We ran r2SCAN+U on V9Sc7O24 (space group P1, no. 1) and found that its formation energy is -3.1 eV atom⁻¹.

We ran r2SCAN+rVV10 on CuIrGd (space group Imma, no. 74) and found that its formation energy is -0.6 eV atom⁻¹.

We ran r2SCAN+U on WNiSrBaO6 (space group P4/nmm, no. 129) and found that its formation energy is -2.6 eV atom⁻¹.

When In2LiI3 (space group Pnma, no. 62) is calculated with r2SCAN, the formation energy is -0.8 eV atom⁻¹.

When Hf2MgN (space group Cmcm, no. 63) is calculated with r2SCAN, the formation energy is -0.9 eV atom⁻¹.

When Hg8Cs16I7Br24Cl (space group Cm, no. 8) is calculated with HSEsol, the formation energy is -1.4 eV atom⁻¹.

We ran r2SCAN on CoAsS (space group Pca2_1, no. 29) and found that its formation energy is -0.5 eV atom⁻¹.

We ran r2SCAN on FeMn2 (space group I4/mmm, no. 139) and found that its formation energy is 0.1 eV atom⁻¹.

We ran r2SCAN on MnSc32Sb31 (space group Im-3m, no. 229) and found that its formation energy is -0.7 eV atom⁻¹.

When Ag8Al7MoO16 (space group P-3m1) is calculated with r2SCANh, the formation energy is -2.0 eV atom⁻¹.

We ran HSE06+D3 on AlSb15Br48 (space group Cm, no. 8) and found that its formation energy is -0.7 eV atom⁻¹.

When Al3LaGe3 (space group R-3, no. 148) is calculated with r2SCAN, the formation energy is -0.4 eV atom⁻¹.

When SnHgK2Se4 (space group I-42m, no. 121) is calculated with r2SCAN+rVV10, the formation energy is -0.9 eV atom⁻¹.

When Mn5Ge3 (space group P6_3/mcm, no. 193) is calculated with r2SCAN, the formation energy is -0.2 eV atom⁻¹.

We ran r2SCAN on Ir2Hf (space group I4_1/amd, no. 141) and found that its formation energy is -0.9 eV atom⁻¹.

When HfLa2CaO6 (space group R-3, no. 148) is calculated with HSE06, the formation energy is -3.5 eV atom⁻¹.

We ran HSE06 on Ruddlesden-Popper Sr3Cr2O7 (space group I4/mmm) and found that its formation energy is -2.5 eV atom⁻¹.

We ran HSEsol on SnCaAs2 (space group I-42d, no. 122) and found that its formation energy is -0.6 eV atom⁻¹.

When Sn15GaPt16Mg32 (space group Fmm2, no. 42) is calculated with r2SCAN, the formation energy is -0.6 eV atom⁻¹.

We ran r2SCAN+rVV10 on Ag2GeS3 (space group Cmc2_1, no. 36) and found that its formation energy is -0.3 eV atom⁻¹. Experiment gives it a formation enthalpy of -198 kJ/mol (298 K, EMF).

We ran r2SCAN+rVV10 on Hg2CuBS4 (space group I-4, no. 82) and found that its formation energy is -0.3 eV atom⁻¹.

We ran r2SCANh on Sn7Zn8Cu16SiS32 (space group Cm, no. 8) and found that its formation energy is -0.6 eV atom⁻¹.

We ran B3LYP on MgCu7P8N16 (space group I-4, no. 82) (spin-paired calculation) and found that its formation energy is -0.1 eV atom⁻¹.

We ran r2SCAN+rVV10 on Ag2Mg3 (space group I4/mmm, no. 139) and found that its formation energy is -0.2 eV atom⁻¹.